First-principles data

amorphous 1:1:4 indium-gallium-zinc oxide, Zn atom (bonded to 4 O; 3.24 Å from the defect) at an O vacancy holding one H (charge -1; as H on metal; the missing O was bonded to 1 Ga and 3 Zn; nearest metals Ga at 1.7 Å, Zn at 2.0 Å, Zn at 2.5 Å, Zn at 2.6 Å and Zn at 3.3 Å); r2SCAN meta-GGA (remark: such values missed their lab check; a learned potential made the glass; it may ionize in a larger cell; metals trap two of the electrons, and in HSE06 such forms are almost never as stable as charge +1; includes a lasting rearrangement of the glass); electric quadrupole interaction constant C_Q(⁶⁷Zn) -20.1 MHz; quadrupolar asymmetry parameter η_Q 0.21
amorphous 5:1:6 indium-gallium-zinc oxide, Zn atom (bonded to 4 O at 1.92 to 2.10 Å), quenched sample no. 4, free of defects; LAK on r²SCAN geometries (remark: such values missed their lab check; a learned potential made the glass); electric quadrupole interaction constant C_Q(⁶⁷Zn) 27.0 MHz
amorphous InGaZnO4 of low density (4.75 g/cm³), Zn atom (bonded to 4 O; 3.91 Å from the defect) at an O vacancy (charge 0; the missing O was bonded to 2 In, 1 Ga and 1 Zn; nearest metals Ga at 2.0 Å, Zn at 2.5 Å, In at 2.6 Å, In at 2.9 Å and Zn at 3.3 Å); LAK on r²SCAN geometries (remark: such values missed their lab check; a learned potential made the glass); electric quadrupole interaction constant C_Q(⁶⁷Zn) 23.2 MHz
amorphous 4:1:1 indium-gallium-zinc oxide, Zn atom (bonded to 5 O at 2.00 to 2.16 Å), quenched sample no. 3, free of defects; HSE06 on r²SCAN geometries (remark: such values missed their lab check; a learned potential made the glass); electric quadrupole interaction constant C_Q(⁶⁷Zn) 26.5 MHz
amorphous indium-zinc oxide (1:1 In:Zn), Zn atom (bonded to 4 O at 1.90 to 2.00 Å), quenched sample no. 4, free of defects; LAK on r²SCAN geometries (remark: such values missed their lab check; a learned potential made the glass); electric quadrupole interaction constant C_Q(⁶⁷Zn) -13.6 MHz
amorphous gallium-zinc oxide (1:2 Ga:Zn), Zn atom (bonded to 3 O and 1 H; to 4 O without the defect; 1.76 Å from the defect) at interstitial H (charge -1; as H on metal; nearest metals Zn at 1.6 Å, Zn at 1.8 Å, Zn at 2.8 Å, Zn at 3.2 Å and Ga at 3.3 Å); HSE06 on r²SCAN geometries (remark: such values missed their lab check; a learned potential made the glass; usually not the lowest form at this charge; includes a lasting rearrangement of the glass; the sign means little, as η is near 1); electric quadrupole interaction constant C_Q(⁶⁷Zn) -15.4 MHz
amorphous indium-zinc oxide (1:3 In:Zn), Zn atom (bonded to 5 O at 1.98 to 2.47 Å), quenched sample no. 3, free of defects; r2SCAN meta-GGA (remark: such values missed their lab check; a learned potential made the glass); electric quadrupole interaction constant C_Q(⁶⁷Zn) 17.7 MHz; quadrupolar asymmetry parameter η_Q 0.24
amorphous 5:1:3 indium-gallium-zinc oxide, Zn atom (bonded to 4 O; 3.63 Å from the defect) at an O vacancy holding one H (charge +1; as H on metal; the missing O was bonded to 2 In, 1 Ga and 1 Zn; nearest metals Ga at 2.0 Å, In at 2.3 Å, In at 2.5 Å, Zn at 2.5 Å and In at 3.4 Å); LAK on r²SCAN geometries (remark: such values missed their lab check; a learned potential made the glass); electric quadrupole interaction constant C_Q(⁶⁷Zn) 28.1 MHz
amorphous 1:3:2 indium-gallium-zinc oxide, Zn atom (bonded to 4 O at 1.92 to 2.08 Å), quenched sample no. 3, free of defects; HSE06 on r²SCAN geometries (remark: such values missed their lab check; a learned potential made the glass); electric quadrupole interaction constant C_Q(⁶⁷Zn) 17.6 MHz
amorphous 2:1:3 indium-gallium-zinc oxide, Zn atom (bonded to 4 O; 3.93 Å from the defect) at an O vacancy (charge +2; the missing O was bonded to 1 In, 1 Ga and 2 Zn; nearest metals Zn at 2.1 Å, Zn at 2.2 Å, In at 2.4 Å, Ga at 2.5 Å and In at 3.0 Å); HSE06 on r²SCAN geometries (remark: such values missed their lab check; a learned potential made the glass; the sign means little, as η is near 1); electric quadrupole interaction constant C_Q(⁶⁷Zn) -9.0 MHz
amorphous 1:3:6 indium-gallium-zinc oxide, Zn atom (bonded to 4 O; 3.60 Å from the defect) at interstitial H (charge -1; as H on metal; nearest metals Zn at 1.6 Å, Zn at 1.6 Å, In at 2.7 Å, Zn at 3.1 Å and Zn at 3.2 Å); r2SCAN meta-GGA (remark: such values missed their lab check; a learned potential made the glass; usually not the lowest form at this charge; includes a lasting rearrangement of the glass); electric quadrupole interaction constant C_Q(⁶⁷Zn) -17.4 MHz; quadrupolar asymmetry parameter η_Q 0.72
amorphous 1:1:2 indium-gallium-zinc oxide, Zn atom (bonded to 4 O; 2.41 Å from the defect) at an O vacancy (charge +2; the missing O was bonded to 2 In and 2 Zn; nearest metals In at 2.0 Å, Zn at 2.4 Å, In at 2.5 Å, Zn at 3.2 Å and Zn at 3.3 Å); r2SCAN meta-GGA (remark: such values missed their lab check; a learned potential made the glass; includes a lasting rearrangement of the glass); electric quadrupole interaction constant C_Q(⁶⁷Zn) -26.4 MHz; quadrupolar asymmetry parameter η_Q 0.75
amorphous 2:3:1 indium-gallium-zinc oxide, Zn atom (bonded to 5 O; 3.56 Å from the defect) at an O vacancy (charge +2; the missing O was bonded to 1 In, 2 Ga and 1 Zn; nearest metals Ga at 1.9 Å, Ga at 2.2 Å, Zn at 2.3 Å, In at 2.7 Å and Ga at 3.0 Å); LAK on r²SCAN geometries (remark: such values missed their lab check; a learned potential made the glass); electric quadrupole interaction constant C_Q(⁶⁷Zn) 26.0 MHz
amorphous In-Ga-Zn oxide (In:Ga:Zn = 2:1:1), Zn atom (bonded to 4 O; 3.15 Å from the defect) at an O vacancy (charge 0; the missing O was bonded to 4 In; nearest metals In at 1.9 Å, In at 2.2 Å, In at 2.6 Å, In at 2.7 Å and Zn at 3.2 Å); LAK on r²SCAN geometries (remark: such values missed their lab check; a learned potential made the glass; the sign means little, as η is near 1); electric quadrupole interaction constant C_Q(⁶⁷Zn) 27.8 MHz
amorphous In-Ga-Zn oxide (In:Ga:Zn = 2:2:1), Zn atom (bonded to 4 O at 1.90 to 2.02 Å), defect-free, quenched sample 5; r²SCAN with semicore states (remark: such values missed their lab check; a learned potential made the glass); electric quadrupole interaction constant C_Q(⁶⁷Zn) -14.2 MHz
amorphous indium-zinc oxide (1:5 In:Zn), Zn atom (bonded to 5 O at 1.95 to 2.38 Å), quenched sample no. 1, free of defects; r²SCAN with semicore states (remark: such values missed their lab check; a learned potential made the glass); electric quadrupole interaction constant C_Q(⁶⁷Zn) 23.5 MHz
amorphous 3:1:1 indium-gallium-zinc oxide, Zn atom (bonded to 4 O at 1.91 to 2.31 Å), quenched sample no. 3, free of defects; r2SCAN meta-GGA (remark: such values missed their lab check; a learned potential made the glass); electric quadrupole interaction constant C_Q(⁶⁷Zn) 39.8 MHz; quadrupolar asymmetry parameter η_Q 0.15
amorphous 1:2:1 indium-gallium-zinc oxide, Zn atom (bonded to 4 O; 2.42 Å from the defect) at interstitial H (charge +1; as a hydroxyl; nearest metals Zn at 2.4 Å, Zn at 2.5 Å, Zn at 2.7 Å, Ga at 3.1 Å and Ga at 3.1 Å); LAK on r²SCAN geometries (remark: such values missed their lab check; a learned potential made the glass); electric quadrupole interaction constant C_Q(⁶⁷Zn) -24.4 MHz
amorphous In-Zn oxide (In:Zn = 5:1), Zn atom (bonded to 4 O; 3.86 Å from the defect) at an O vacancy holding one H (charge +1; as H on metal; the missing O was bonded to 4 In; nearest metals In at 2.0 Å, In at 2.2 Å, In at 2.8 Å, In at 3.0 Å and In at 3.6 Å); LAK on r²SCAN geometries (remark: such values missed their lab check; a learned potential made the glass); electric quadrupole interaction constant C_Q(⁶⁷Zn) -17.8 MHz
amorphous 4:2:3 indium-gallium-zinc oxide, Zn atom (bonded to 4 O at 1.92 to 2.04 Å), quenched sample no. 1, free of defects; HSE06 on r²SCAN geometries (remark: such values missed their lab check; a learned potential made the glass); electric quadrupole interaction constant C_Q(⁶⁷Zn) 17.2 MHz
amorphous In-Ga-Zn oxide (In:Ga:Zn = 10:1:1), Zn atom (bonded to 5 O; 3.48 Å from the defect) at an O vacancy holding one H (charge +1; as H on metal; the missing O was bonded to 4 In; nearest metals In at 2.0 Å, In at 2.3 Å, In at 2.6 Å, In at 2.7 Å and Ga at 3.4 Å); HSE06 on r²SCAN geometries (remark: such values missed their lab check; a learned potential made the glass); electric quadrupole interaction constant C_Q(⁶⁷Zn) 16.1 MHz
amorphous 3:2:1 indium-gallium-zinc oxide, Zn atom (bonded to 5 O; 3.52 Å from the defect) at an O vacancy holding one H (charge -1; as H on metal; the missing O was bonded to 2 In and 2 Ga; nearest metals Ga at 2.0 Å, In at 2.1 Å, In at 2.2 Å, Ga at 2.2 Å and In at 3.5 Å); LAK on r²SCAN geometries (remark: such values missed their lab check; a learned potential made the glass; metals trap two of the electrons, and in HSE06 such forms are almost never as stable as charge +1); electric quadrupole interaction constant C_Q(⁶⁷Zn) -13.0 MHz
amorphous Ga-Zn oxide (Ga:Zn = 1:1), Zn atom (bonded to 4 O; 3.83 Å from the defect) at an O vacancy holding one H (charge +1; as H on metal; the missing O was bonded to 3 Ga; nearest metals Ga at 1.7 Å, Ga at 2.0 Å, Ga at 2.7 Å, Zn at 3.2 Å and Zn at 3.2 Å); r2SCAN meta-GGA (remark: such values missed their lab check; a learned potential made the glass); electric quadrupole interaction constant C_Q(⁶⁷Zn) -24.6 MHz; quadrupolar asymmetry parameter η_Q 0.79